## rutile tin dioxide, Fe substitutional on Sn, charge 0, spin 2, about D2h symmetry, nucleus: Sn with 6 O at 2.05 to 2.12 Å, 3.7 Å from the atom with the most spin, mean of 4 alike
DFT-HSE06 results
remark: the isotropic part lacks core polarization
isotropic ¹¹⁹Sn hyperfine coupling a: -26.7 MHz
axial ¹¹⁹Sn hyperfine coupling b (A∥ = a + 2b): -0.85 MHz

## diamond cubic Si [Fd-3m], Sn on Si's site next to interstitial C, charge +1, spin 1/2, about Cs symmetry, nucleus: Sn with 4 Si at 2.55 to 2.70 Å, part of the defect, 3.88 Å from the atom with the most spin
DFT-HSE06 results
remark: sensitive to the k-mesh; the isotropic part lacks core polarization
isotropic ¹¹⁹Sn hyperfine coupling a: 9.36 MHz
axial ¹¹⁹Sn hyperfine coupling b (A∥ = a + 2b): -1.43 MHz